Calculations on In6S7(100) (P21/m) covered by ZrIr3(110) (Pm-3m) with r2SCAN+rVV10 yield a shortest distance across of 2.19 Å and an interface dipole of -0.258 eV.